First-principles data

r²SCAN predicts that the V_As-Zn_Ga complex in CuAu-type In0.5Ga0.5As ((001) layers occupied alternately by In and Ga (in practice a mostly random solid solution), charge q = 0) (remark: such values missed their lab check; one k-point can split like atoms by about 0.3 eV) has an initial-state As 3d core-level shift (CLS) in binding energy vs. pristine bulk, mean over 2 atoms 2.9 Å from the defect centre of -0.17 eV, an As 3d XPS binding energy shift from the pristine host (initial-state approximation, one atom 3.1 Å away from the defect center) of -0.28 eV, an initial-state As 3d core-level shift (CLS) in binding energy vs. pristine bulk, mean over 2 atoms 4.2 Å from the defect centre of 0.13 eV and an initial-state As 3d core-level shift (CLS) in binding energy vs. pristine bulk, mean over 2 atoms 4.4 Å from the defect centre of 0.22 eV.
r²SCAN gives the Li_i-Zn_Ga complex in ZB gallium monoarsenide (defect charge of 0) (remark: such values missed their lab check; one k-point can split like atoms by about 0.3 eV) an initial-state As 3d core-level shift (CLS) in binding energy vs. pristine bulk, mean over 2 atoms 2.0 Å from the defect centre of -0.15 eV, an initial-state As 3d core-level shift (CLS) in binding energy vs. pristine bulk, mean over 2 atoms 3.4 Å from the defect centre of -0.33 eV and an initial-state As 3d core-level shift (CLS) in binding energy vs. pristine bulk, mean over 2 atoms 3.5 Å from the defect centre of 0.14 eV.